Simulation summary

Formula & Symmetry & System & Method & Remark & Transverse ordinary magnetoresistance Δρ/ρ_0 (three-axis mean, B × mean free path = 100 T·nm) [%] & Transverse ordinary magnetoresistance Δρ/ρ_0 (three-axis mean, B × mean free path = 1000 T·nm) [%] & Three-axis-averaged longitudinal orbital magnetoresistance at Bλ = 100 T·nm [%] & Three-axis-averaged longitudinal orbital magnetoresistance at Bλ = 1000 T·nm [%] \\
\hline
Ni₂YGe₂ & I4/mmm, No. 139 & crystal structure from r2SCAN & HSE06 + Boltzmann transport with a constant mean free path & not checked against measurements & 0.95 & 20 & 0.47 & 9.6 \\
HfPdSi & Pnma & r2SCAN structure, axes b < a < c & PBEsol + Boltzmann transport with a constant mean free path & not checked against measurements; its Fermi surface is small, so slight doping could change this greatly & 6.0 & 160 & 1.6 & 19 \\
TiPt8 & I4/mmm & r2SCAN structure & r²SCAN + Boltzmann transport with a constant mean free path & not checked against measurements & 3.1 & 61 & 1.4 & 16 \\
Nb3In & Pm-3n & r2SCAN structure & LAK + Boltzmann transport with a constant mean free path & not checked against measurements; the lattice has imaginary phonons at 295 K in one or more functionals & 2.4 & 61 & 0.86 & 9.3 \\
TiP-type HfP & - & crystal structure from r2SCAN & r²SCAN+SOC + Boltzmann transport with a constant mean free path & not checked against measurements & 3.5 & 110 & 1.6 & 29 \\
tetragonal PdO & P4₂/mmc, No. 131 & crystal structure from r2SCAN & r²SCAN+SOC + Boltzmann transport with a constant mean free path & not checked against measurements; it has a gap, or nearly one, in some functional, so may be no metal & 3.4 & 120 & 1.2 & 20 \\
MoLu₆Sb₂ & P6̄2m, No. 189 & crystal structure from r2SCAN & r²SCAN+SOC + Boltzmann transport with a constant mean free path & not checked against measurements; without dispersion, so weakly bound layers or chains may lie too far apart & 4.0 & 160 & 1.4 & 25 \\
ZrBe5 & P6/mmm & r2SCAN structure & r²SCAN + Boltzmann transport with a constant mean free path & not checked against measurements & 1.8 & 76 & 0.47 & 6.3 \\
AlMgY & P6̄2m, No. 189 & crystal structure from r2SCAN & PBEsol + Boltzmann transport with a constant mean free path & not checked against measurements & 2.4 & 110 & 0.61 & 10 \\
Zr₅Sb₃P & P6₃/mcm, No. 193 & crystal structure from r2SCAN & LAK + Boltzmann transport with a constant mean free path & not checked against measurements & 3.8 & 91 & 2.3 & 35 \\
AuNa₂ & I4/mcm, No. 140 & crystal structure from r2SCAN & HSE06 + Boltzmann transport with a constant mean free path & not checked against measurements & 2.2 & 49 & 1.2 & 16 \\
cubic Laves phase Ir₂Sc & - & crystal structure from r2SCAN & HSE06 + Boltzmann transport with a constant mean free path & not checked against measurements; the lattice has imaginary phonons at 295 K in one or more functionals & 4.2 & 88 & 1.3 & 20 \\
RuSc₂Si₂ & C2/m, No. 12 & crystal structure from r²SCAN, cell edges b, c, a in order of increasing length & r²SCAN + Boltzmann transport with a constant mean free path & not checked against measurements & 1.6 & 52 & 0.81 & 20 \\
Rh5B4 & P63/mmc & r2SCAN structure & r²SCAN+SOC + Boltzmann transport with a constant mean free path & not checked against measurements & 3.1 & 75 & 0.99 & 15 \\
Pt₄Lu₃ & R3̄, No. 148 & crystal structure from r2SCAN & HSE06 + Boltzmann transport with a constant mean free path & not checked against measurements & 2.7 & 61 & 1.5 & 26 \\
NiTaB₂ & Pnma, No. 62 & DFT-r2SCAN optimised structure, b_0 < a_0 < c_0 & HSE06 + Boltzmann transport with a constant mean free path & not checked against measurements & 1.8 & 37 & 0.71 & 15 \\
Cd₄Pt₂Ba & P4₂/mnm, No. 136 & crystal structure from r2SCAN & PBEsol + Boltzmann transport with a constant mean free path & not checked against measurements & 3.9 & 73 & 1.4 & 25 \\
Zn₅Ca & P6/mmm, No. 191 & crystal structure from r2SCAN & r²SCAN + Boltzmann transport with a constant mean free path & not checked against measurements & 2.5 & 57 & 1.1 & 17 \\
L21 AlHfPd₂ & - & crystal structure from r2SCAN & LAK + Boltzmann transport with a constant mean free path & not checked against measurements; the lattice has imaginary phonons at 295 K in one or more functionals & 1.4 & 41 & 0.75 & 12 \\
PbInRh₃S₂ & R3̄m, No. 166 & crystal structure from r2SCAN & PBEsol + Boltzmann transport with a constant mean free path & not checked against measurements & 1.5 & 67 & 0.38 & 7.6 \\
OsYB₂ & Pnma, No. 62 & DFT-r2SCAN optimised structure, b_0 < a_0 < c_0 & r²SCAN+SOC + Boltzmann transport with a constant mean free path & not checked against measurements & 2.5 & 84 & 0.62 & 9.5 \\
AlHfAu₂ & Fm3̄m, No. 225 & crystal structure from r2SCAN & r²SCAN+SOC + Boltzmann transport with a constant mean free path & not checked against measurements; the lattice has imaginary phonons at 295 K in one or more functionals & 0.35 & 6.7 & 0.19 & 5.3 \\
cubic ReO3 & Pm-3m & r2SCAN structure & r²SCAN+SOC + Boltzmann transport with a constant mean free path & not checked against measurements & 0.23 & 11 & 0.030 & 0.91 \\
ordered Na₀.₅Li₂.₅Sn₂ & R3m, No. 160 & crystal structure from r2SCAN & HSE06 + Boltzmann transport with a constant mean free path & not checked against measurements & 2.3 & 54 & 1.2 & 22 \\